First-principles data

With r2SCAN, we obtain for tetragonal zirconium cobalt silicide (ZrCo4Si2) (P42/mnm) a magnetic moment on the zirconium atom of 0.05 Bohr magnetons and a magnetic moment on the cobalt atom of 1.55 Bohr magnetons.
With r2SCAN, we obtain for Ni2RhPt (P4/mmm) a magnetic moment on the nickel atom of 0.98 Bohr magnetons, a magnetic moment on the rhodium atom of 0.88 Bohr magnetons and a magnetic moment on the platinum atom of 0.43 Bohr magnetons.
With r2SCAN+U+rVV10, we obtain for Ag3CrCl8 (C222) a magnetic moment on the chromium atom of 2.72 Bohr magnetons.
With r2SCAN+U, we obtain for monoclinic Sr4Ca4Mn7FeO24 (Cm) a magnetic moment on the iron atom of 3.42 Bohr magnetons.
Calculations on monoclinic potassium chromium neptunium telluride (K2CrNpTe4) (P2/m) with r2SCAN+rVV10 yield a magnetic moment on the chromium atom of 3.43 Bohr magnetons and a magnetic moment on the neptunium atom of 3.75 Bohr magnetons.
Calculations on monoclinic rubidium sodium cerium bromide (Rb2NaCeBr6) (P21/c) with r2SCAN+U yield a magnetic moment on the cerium atom of 1.00 Bohr magnetons.
With r2SCAN+rVV10, we obtain for RbCeZnSe3 (Cmcm) a magnetic moment on the cerium atom of 1.01 Bohr magnetons.
With r2SCAN, we obtain for cubic Hf-Ni-Pd compound HfNi4Pd (F-43m) a magnetic moment on the hafnium atom of -0.08 Bohr magnetons, a magnetic moment on the nickel atom of 0.36 Bohr magnetons and a magnetic moment on the palladium atom of 0.04 Bohr magnetons.
Calculations on triclinic C19H11Cl2MnN3 (P-1) with r2SCAN+rVV10 yield a magnetic moment on the manganese atom of 4.08 Bohr magnetons.
Calculations on HfMnRhIr (F-43m) with r2SCAN yield a magnetic moment on the manganese atom of 4.09 Bohr magnetons, a magnetic moment on the rhodium atom of 0.55 Bohr magnetons and a magnetic moment on the iridium atom of 0.40 Bohr magnetons.
With r2SCAN, we obtain for tetragonal Ti-Co-Pd-Sn compound TiCoPdSn (I-4m2) a magnetic moment on the titanium atom of -0.23 Bohr magnetons, a magnetic moment on the cobalt atom of 1.53 Bohr magnetons and a magnetic moment on the palladium atom of 0.06 Bohr magnetons.
With r2SCAN+U, we obtain for orthorhombic strontium magnesium vanadium fluoride (SrMg2VF8) (Cmmm) a magnetic moment on the vanadium atom of 2.27 Bohr magnetons.
Calculations on hexagonal La-Co-Pb compound La5CoPb3 (P63/mcm) with r2SCAN yield a magnetic moment on the cobalt atom of 1.12 Bohr magnetons and a magnetic moment on the lead atom of 0.05 Bohr magnetons.
Calculations on monoclinic Eu(HF)(BF4)2F (P21/m) with r2SCAN yield a magnetic moment on the europium atom of 5.86 Bohr magnetons.
With r2SCAN, we obtain for tetragonal Nb-Cr-Mn compound Nb2CrMn (P4/mmm) a magnetic moment on the niobium atom of -0.28 Bohr magnetons, a magnetic moment on the chromium atom of 1.00 Bohr magnetons and a magnetic moment on the manganese atom of 0.47 Bohr magnetons.
With r2SCAN, we obtain for monoclinic copper magnesium niobium oxide (CuMg2Nb2O8) (C2/c) a magnetic moment on the copper atom of 0.70 Bohr magnetons.
With r2SCAN+rVV10, we obtain for tetragonal gadolinium zirconium antimonide (GdZrSb) (I4/mmm) a magnetic moment on the gadolinium atom of 7.30 Bohr magnetons, a magnetic moment on the zirconium atom of 0.06 Bohr magnetons and a magnetic moment on the antimony atom of -0.06 Bohr magnetons.
With r2SCAN+rVV10, we obtain for Fr2RbYbCl6 (Fm-3m) a magnetic moment on the ytterbium atom of 0.90 Bohr magnetons.
Calculations on orthorhombic Fe-Ni-Ga compound Fe6NiGa2 (Immm) with r2SCAN yield a magnetic moment on the nickel atom of 0.91 Bohr magnetons and a magnetic moment on the gallium atom of -0.10 Bohr magnetons.
Calculations on monoclinic strontium nickel ruthenium oxide (Sr6Ni2RuO12) (C2/m) with r2SCAN+U yield a magnetic moment on the nickel atom of 1.07 Bohr magnetons and a magnetic moment on the ruthenium atom of 1.31 Bohr magnetons.
With r2SCAN, we obtain for tetragonal Nb-Co-Al compound NbCo9Al2 (P4/mmm) a magnetic moment on the niobium atom of -0.20 Bohr magnetons and a magnetic moment on the aluminum atom of -0.05 Bohr magnetons.
With r2SCAN+U, we obtain for monoclinic rubidium plutonium fluoride (Rb5Pu2F12) (C2/m) a magnetic moment on the plutonium atom of 3.99 Bohr magnetons.
With r2SCAN, we obtain for tetragonal strontium manganese nickel phosphide (SrMnNiP2) (I-4m2) a magnetic moment on the manganese atom of 3.16 Bohr magnetons, a magnetic moment on the nickel atom of -0.25 Bohr magnetons and a magnetic moment on the phosphorus atom of -0.10 Bohr magnetons.
Calculations on La8RuAu2C (P-1) with r2SCAN yield a magnetic moment on the ruthenium atom of -0.06 Bohr magnetons.
Calculations on orthorhombic tantalum niobium oxide (Ta2Nb3O12) (Pbcn) with r2SCAN yield a magnetic moment on the tantalum atom of 0.08 Bohr magnetons.
With r2SCAN+U+rVV10, we obtain for trigonal cesium yttrium vanadium bromide (CsYVBr6) (P312) a magnetic moment on the vanadium atom of 2.59 Bohr magnetons.
Calculations on K3Sr2US6 (C2/m) with r2SCAN+rVV10 yield a magnetic moment on the uranium atom of 1.21 Bohr magnetons.
With r2SCAN, we obtain for cubic Mg-Co-Ni-Sn compound MgCoNiSn (F-43m) a magnetic moment on the magnesium atom of -0.03 Bohr magnetons, a magnetic moment on the cobalt atom of 1.38 Bohr magnetons and a magnetic moment on the nickel atom of 0.28 Bohr magnetons.
Calculations on Ca5Rh2Sb (I4/mcm) with r2SCAN yield a magnetic moment on the antimony atom of 0.03 Bohr magnetons.
Calculations on orthorhombic barium europium manganese sulfide (BaEuMnS3) (Cmcm) with r2SCAN+rVV10 yield a magnetic moment on the europium atom of 6.68 Bohr magnetons and a magnetic moment on the manganese atom of -3.99 Bohr magnetons.
Calculations on trigonal cesium gadolinium vanadium oxide (Cs3GdV2O8) (P-3m1) with r2SCAN yield a magnetic moment on the gadolinium atom of 6.86 Bohr magnetons.
Calculations on triclinic C14H26CoO20S2 (P-1) with r2SCAN+U+rVV10 yield a magnetic moment on the cobalt atom of 2.66 Bohr magnetons.